First-principles data

## Al2O3 on arsenic-terminated (001) In0.5Ga0.5As, O atom (bonded to 1 H at 0.96 Å and 2 Al at 1.76 to 1.98 Å; bonded to the added H; 1.3 Å into the amorphous Al2O3 from the interface) at interstitial H (charge +1; 0.3 Å into the amorphous Al2O3 from the interface) in a stack
HSE06 hybrid DFT results
remark: one small model of the interface; the alloy is an ordered stand-in; includes a wider rearrangement of the stack
IAO partial charge on O in the ground state: -0.79 e

## Mo3Si [Pm-3n], Sb_Mo center, chemical-potential range limited by precipitation of the pure elements or by vacancies forming spontaneously, without other compounds as competing phases
PBEsol on r²SCAN geometries results
remark: not checked against measurements
defect formation energy of dissolved Sb, Mo-rich chemical potentials, bulk Sb reference: 3.43 eV
defect formation energy of dissolved Sb, Si-rich chemical potentials, bulk Sb reference: 2.93 eV

## uncoated NiAl(110) substrate, ordered monolayer of the carboxylic acid C9H18O2 (R-COOH → RCOO* + ½ H2, R = octyl), packing density 3.46 molecules/nm², 2 per supercell
optB88-vdW on rev-vdW-DF2 geometries results
remark: this kind of calculation missed its lab check; such changes were mostly too negative; noisy by about 0.05 eV
work function difference (coated minus uncoated): -1.58 eV

## monoclinic HfO2 [P21/c], W on Hf's site next to interstitial H, net spin 1 μB at charge +2 and 2 μB at charge +1, in a metastable form at charge +1
HSE06 hybrid DFT results
remark: the pair isn't bound at some charges; such energies were too low in their lab check
vertical optical emission energy, conduction band to defect, charge +2 before capture: 1.44 eV
vertical optical ionization energy, electron to the conduction band, initial charge state +1: 3.40 eV

## As2Se3 glass, reaction As-Se + NH3 → As-NH2 + H-Se of one molecule with one As-Se bond, local geometry of one site selected for a low transition state: As–Se 2.46 Å, As–Se–As 91°, 3 Se nearest neighbours at the attacked As, 2 As at the leaving Se
rev-vdW-DF2 on r²SCAN+rVV10 geometries results
remark: the same calculation in r2SCAN+rVV10 missed its lab check on reaction energies; a learned potential made the glass
reaction energy relative to the gas-phase molecule and the pristine glass (negative = exothermic): 0.56 eV

## product complex of the gas-phase reaction Mo(MeCp)(CO)2(NO) + SiH(OSiH3)3 → MoH(CO)2(NO) + Si(OSiH3)3(cyclo[C(CH3)CHCHCHCH]), singlet; second reactant: a molecular model of a hydride; surface modeled: silica
ωB97X-D3(BJ) results
entropy minus the summed entropies of the isolated reactants, all at 1 bar and 298 K: -209.1 J/(mol K)
sum of Hirshfeld charges on the atoms of the first reactant: 0.12 e

## diffusion of the pair of substitutional Mg and a vacancy on Ru sites along the Σ3 (112)[1-10] symmetric tilt grain boundary in CsCl-type RuAl
r2SCAN meta-GGA results
remark: not checked against measurements
activation energy for migration along [1-10]: 2.63 eV
activation energy for migration along [11-1]: 3.71 eV
lowest activation energy for migration along the boundary minus that in the bulk: 0.29 eV
migration barrier in the easiest direction minus the bulk's, plus the segregation energy: -0.66 eV

## amorphous InGaZnO4 with a low mass density of 5.53 g cm⁻³, Ga atom (bonded to 4 O; 3.72 Å from the defect) at an O vacancy with one H 2.7 Å away (charge -1; as H on metal; the missing O was bonded to 1 Ga and 2 Zn; the metals nearest to the vacant site are Ga at 1.4 Å, Zn at 1.8 Å, Ga at 2.9 Å, Zn at 3.4 Å and Ga at 3.7 Å)
r2SCAN meta-GGA results
remark: not checked against measurements; a learned potential made the glass; metals trap two of the electrons, and in HSE06 such forms are almost never as stable as charge +1; without the cell's charged background, about 0.2 eV higher per unit of positive charge; with the core hole its sign may differ
Ga 1s binding energy shift without final-state effects, relative to the Ga average in the defect-free film: -0.37 eV
Ga 1s binding energy shift without final-state effects, relative to the same atom in the absence of the defect: 0.14 eV

## Mo [Im-3m], Ga on Mo's site at the ⟨100⟩ edge dislocation, Burgers vector ⟨100⟩, line along ⟨011⟩, glide plane (011), one defect per 8.9 Å of line
RPBE on PBEsol geometries results
remark: the same calculation in r2SCAN missed its lab check in other metals
binding energy to the dislocation (positive = attractive): 1.11 eV

## TaC [Fm-3m], free-standing 0.44 nm diameter [100] nanowire, 6 atoms per unit cell, composition Ta3C3, T = 300 K, transport along the wire axis
r2SCAN meta-GGA results
remark: not checked against measurements; very sensitive to the Fermi level; another spin state competes
ballistic-limit conductance (chemical potential shift Δμ = -0.2 eV): 1.00 G₀
ballistic-limit conductance (chemical potential shift Δμ = -0.1 eV): 1.00 G₀
ballistic-limit conductance (chemical potential shift Δμ = +0.1 eV): 2.05 G₀
ballistic-limit conductance (chemical potential shift Δμ = +0.2 eV): 2.82 G₀

## Si0.5Ge0.5(100)-(2×1) slab whose dimer atoms each carry one H, C atom (in C4H9O; bonded to 2 H and 2 C; one of 2 alike) of reacted butanal (turned into C4H9O (with H from the slab, on Si)), adsorbed at a surface density of 0.82 × 10¹⁴ per cm²
HSE06 ΔSCF on r²SCAN+rVV10 geometries results
remark: not checked against measurements; one random arrangement of the alloy; other products may be lower
core-level C 1s binding-energy shift (relative to C bonded to 2 H and 2 C in gaseous butanal, a mean over 2 such atoms): -1.84 eV

## Cu [Fm-3m], cleavage through a sheet of interstitial B in the (100) plane, B coverage 3.92 atoms nm⁻² or 1 per 4 primitive 1×1 cells, no net cell charge, cleavage through a 1.79 Å interlayer gap
RPBE on rescaled r²SCAN geometries results
remark: not checked against measurements
change in relaxed work of separation per B atom (bulk-to-surface segregation energy, negative if embrittling): -0.60 eV
relative change in relaxed work of separation with respect to the pure crystal: -14.4 %
ideal work of separation to form two relaxed surfaces: 2.13 J/m²

## splitting of Si(CH3)(OH)2–OSi(OH)3 (a cluster mimicking low-k organosilica) at the Si–O bond by H2F3⁻ under aqueous conditions, 3 extra explicit H2O, [etchant] = 1 M, associative pathway
ωB97M-V/SMD//B3LYP-D4 results
remark: this method missed its lab check
product complex (PC) electronic energy relative to infinitely separated reactants: -82.2 kJ mol⁻¹

## Ge-substituted ZnO (P63mc, Zn-site dopant fraction 2.78%, dopant concentration 1.2×10²¹ cm⁻³), ordered neutral dopants, r2SCAN lattice parameters of the pristine host, site symmetry 3m, spin-orbit coupling neglected
r2SCAN meta-GGA results
remark: the same calculation in HSE06 missed its lab check; another form is close in energy, and other methods may prefer it
m_opt,∥c (undoped host, RBA, matched electron concentration): 0.551 mₑ
optical effective mass perpendicular to the c axis (undoped host, rigid bands, same electron concentration): 0.573 mₑ

## ZrSi2 [Cmcm], vanadium diffusing by the vacancy mechanism, on Zr's site, paired with a Zr vacancy, axes c < a < b
optB86b-vdW on r²SCAN geometries results
remark: not checked against measurements; an upper bound; activation energies built on it missed their lab check
Em along [100]: 4.53 eV
in-plane (010) migration barrier, upper bound: 4.65 eV
upper limit on the migration energy for diffusion in all three dimensions: 5.79 eV
peak energy of the highest impurity–vacancy exchange step, measured from the most strongly bound impurity–vacancy pair: 3.83 eV

## La_W in a-W50Si20N30, averaged over the different sites
RPBE on r²SCAN geometries results
remark: not checked against measurements; a learned potential made the glass; the glass settled further at some sites; some hops differ from the host atom's; sites were chosen for an easy hop of the host's atom
dopant–vacancy pair binding energy, adjacent W vacancy, positive if attractive: 1.85 eV

## substitutional point defect Fe_B in an unsupported h-BN monolayer
rev-vdW-DF2 results
remark: the conduction band edge is a weakly bound state; such values missed their lab check
donor ionization energy (+/0): 4.19 eV
(0/−) charge transition level below the CBM: 1.33 eV

## zinc-blende ZnS [F-43m], F on S's site
G0W0@r²SCAN + r²SCAN relaxation energies results
remark: the host's gap may be too narrow; not converged with the cell's size; not checked against measurements
(+/−) charge transition level above the VBM: 2.90 eV

## N replacing Si near the interface of Si3N4 on Si(001), at a depth of 4.3 Å in the Si from interface 1
HISS results
remark: one site in one model; the same calculation in HSE06 missed its lab check
+1/-1 trap level above the silicon valence band edge: 1.26 eV

## pristine monoclinic ZrO2(-111), Si atom (bonded to O and 3 C) of intact adsorbed SiMe3(OMe), adsorbed at a surface density of 0.75 × 10¹⁴ per cm²
r²SCAN on r²SCAN+rVV10 geometries results
remark: at best metastable, as a reacted form is lower
atoms-in-molecules (AIM) charge on Si in the ground state: 2.88 e
net Bader charge of the core-ionized silicon atom, core-hole charge included: 2.17 e
Bader electron gain ΔN of the adsorbate in response to core ionization (overestimates the transferred charge): 0.10

## amorphous multicomponent oxide with In, Ga and Zn cations in a mole ratio of 1:1:4, Zn atom (with a share of the trapped electrons; neighbours O at 2.04, 2.05 and 2.11 Å; nearest metal Zn at 2.58 Å; 1.67 Å from the defect) at an O vacancy (charge 0; the missing O was bonded to 3 Zn; nearest metals Zn at 1.6 Å, Zn at 1.7 Å, Zn at 2.1 Å, Zn at 3.0 Å and Zn at 3.0 Å)
r2SCAN meta-GGA results
remark: a learned potential made the glass
s-electron gain inside the atomic sphere vs. the same atom with no defect: 0.06

## the aqueous cleavage of the Si-Si bond of SiH(SiH3)F-SiH3 (a cluster model of silicon) by acid hydrolysis with H3O⁺, 3 further explicit waters, etchant at 1 mol/L, associative path
r²SCAN-D4/SMD//B3LYP-D4 results
remark: this method missed its lab check; the change with temperature is unreliable; probably too high, as the hydronium must stay beside the bond
log10 of the pseudo-first-order Eyring rate constant per bond in s⁻¹ at 80 °C and 1 mol/L etchant: -11.1
log10 of the pseudo-first-order Eyring rate constant per bond in s⁻¹ at 160 °C and 1 mol/L etchant: -8.6

## α-cristobalite SiO2(101) surface with 4.9 single silanol groups per nm², C atom (in C8H23N4Ta; bonded to 2 H and N) of the adsorbed product of the step O-Ta(NMe2)4* + H → O-Ta(NMe2)3(NMeCH2)* + H2 (earlier: Ta(NMe2)5 binds at O-H and loses NMe2 as HNMe2), adsorbed at a surface density of 0.61 × 10¹⁴ per cm²
HSE06 ΔSCF on r²SCAN+rVV10 geometries results
remark: its lab check passed, but had no case like this; the product may have lower forms
C 1s binding energy (referenced to the vacuum level of the adsorbate-free surface, calibrated to one measured line): 289.89 eV

## alpha-GaN, (Be_Ga + Fe_Ga) complex, charge -1, spin 5/2, about C1 symmetry, nucleus: Ga with 4 N at 1.94 to 1.96 Å, 3.21 Å from the atom with the most spin, mean of 2 alike
HSE06 hybrid DFT results
remark: the isotropic part lacks core polarization
gallium-69 contact hyperfine constant: 5.96 MHz
Ga-69 dipolar hyperfine constant A_dip (A∥ = A_iso + 2A_dip): 0.86 MHz

## periclase (MgO), (N_O + Ti_Mg) complex, charge +1, C4v symmetry, local vibrational mode: the only one, mainly a stretch of Ti-N
r2SCAN meta-GGA results
remark: its lab check passed, but had no case like this
harmonic ¹⁴N → ¹⁵N isotope shift for the defect N atom: -20.5 cm⁻¹
Δω (⁴⁸Ti → ⁴⁶Ti), harmonic, at one Ti atom 1.81 Å from the defect's N: 2.5 cm⁻¹

## amorphous multicomponent oxide with In, Ga and Zn cations in a mole ratio of 4:1:1, O atom (bonded to 1 In, 1 Ga and 1 Zn; 3.35 Å from the defect) at an O vacancy holding one H (charge +1; as H on metal; the missing O was bonded to 2 In, 1 Ga and 1 Zn; nearest metals Ga at 1.9 Å, In at 2.3 Å, Zn at 2.5 Å, In at 2.7 Å and In at 3.9 Å)
HSE06 on r²SCAN geometries results
remark: such values missed their lab check; a learned potential made the glass
electric quadrupole coupling constant C_Q of the O-17 nucleus: 6.07 MHz

## Si(110), with one F on each top Si atom, etch step (*Si)(*SiF)SiF2 + H(g) → (*SiF)SiHF2 + *Si• (H• breaking the Si-Si back bond; once the site has reacted with 1 F2), 1.25 nm² cell
r²SCAN+rVV10 results
remark: not checked against measurements
product energy relative to the separated reactants: -1.92 eV

## clean wurtzite ZnO(10-10) surface, etch step *OH + *OH → *O + H2O(g) (H2O forming from OH and a neighbouring OH; once the site has reacted with 2 HF), 1.34 nm² supercell
RPBE//r²SCAN+rVV10 results
remark: not checked against measurements; other bonds change too; the initial surface may have a lower form
reaction energy (to the separated products, at the best site found): 1.01 eV

## H/Al(111) at a coverage of 29.0 atoms/nm², recoil ejection of Al from the surface, kick along the outward normal to the Al atom, which has 6 Al-H and 1 Al-Al bonds to the surface and lies 1.93 Å below the highest atom, 0.83 nm² cell at 0 K, one trajectory after a recoil of 6.317 eV, the departing fragment being the kicked atoms with any ligands that hung on them, less any that have broken away
r²SCAN molecular dynamics results
restoring force on the departing fragment at 87.12 fs: 0.24 eV/Å
restoring force on the departing fragment at 118.08 fs: 0.15 eV/Å
restoring force on the departing fragment at 161.26 fs: 0.06 eV/Å

## CO adsorbed on the clean α-Al2O3(1-102) surface, associative (non-dissociative) adsorption at 0.82 nm⁻²
r²SCAN+rVV10 results
net atoms-in-molecules (Bader) charge on the adsorbate: -0.04 e
vacuum level shift upon adsorption: -0.24 eV

## amorphous multicomponent oxide with In, Ga and Zn cations in a mole ratio of 10:1:1, O atom (bonded to 3 In and 1 Ga; 3.32 Å from the defect) at an O vacancy holding one H (charge -1; as H on metal; the missing O was bonded to 4 In; nearest metals In at 1.7 Å, In at 1.9 Å, In at 2.6 Å, In at 2.6 Å and In at 4.0 Å)
r2SCAN meta-GGA results
remark: such values missed their lab check; a learned potential made the glass; it may ionize in a larger cell; metals trap two of the electrons, and in HSE06 such forms are almost never as stable as charge +1
electric quadrupole coupling constant C_Q of the O-17 nucleus: 1.42 MHz
EFG asymmetry parameter η: 0.87

## the aqueous cleavage of the Si-O bond of Si(OH)3-OAl(OH)2(H2O) (a cluster model of a silicate of Al) by water (helped by H3PO4), 3 further explicit waters, etchant at 1 mol/L, associative path
PBE0-D3(BJ)/SMD//B3LYP-D4 results
remark: this method missed its lab check; includes the metal's uptake of water; the metal may hold too few waters; forms with a further bridge, which can be much lower, were left out
relative Gibbs energy of the post-reaction complex (25 °C, separated reactants as zero): -7.8 kJ mol⁻¹